DFT results

| Compound | Symmetry | System | Theory | Remark | Energy relative to the parallel start [meV per Co atom] |
|---|---|---|---|---|---|
| Ir5Co | Amm2 | spin spiral with a rotation angle of 90° | AM05 | doubtful | 5.150 |